Calculated properties

formula  case  method  remark  ε_vert(0→-1) − E_V(Si) [eV]  relaxation energy after the vertical transition from charge 0 to -1 [eV]  ε_vert(-1→0) − E_V(Si) [eV]  relaxation energy after the vertical transition from charge -1 to 0 [eV]  total mass-weighted displacement, 0/-1 [amu^½ Å]
silicon monovacancy near the interface of SiO2 with the (110) face of silicon  4.7 Å deep on the Si side of interface 1, 4 Si bonds at the site  HSE06  one site in one model; this method missed its lab check  1.04  0.30  0.48  0.26  4.2